Calculated properties

PdC10N2H8Cl4 in P-1 was studied in r2SCAN+rVV10, where its electron m* at 25° relative to [1−10] equals 7.0 m_e, its electron m* at 19° relative to [110] equals 9.6 m_e and its effective electron mass at 13° to the ab-plane normal equals 26 m_e. CsHO4RaSi in P21 was studied in r²SCAN, where its energy separation ΔE to the next valence band equals 0.00 eV. Within r2SCAN+rVV10, Cs6Po2Se in Immm is found to have a Vzz at the Po nucleus of -1.84 ×10²¹ V/m², a Po quadrupolar asymmetry parameter ηQ of 0.02, a Vzz at the Se nucleus of 1.29 ×10²¹ V/m² and a Se quadrupolar asymmetry parameter ηQ of 0.36. Within r²SCAN, La2Pt4AgAl3 in P-4m2 is found to have a bare Drude plasma energy of 4.09 eV, a minimum unscreened ħω_p over polarizations of 2.94 eV, a first (lowest) plasmon energy of 12.44 eV, a quasi-static Q_LSPR (−ε1/ε2) at 633 nm of 0.41, a fraction of incident sunlight absorbed by an opaque specimen of 39 % and a daylight transmittance of a 10 nm film of 37 %.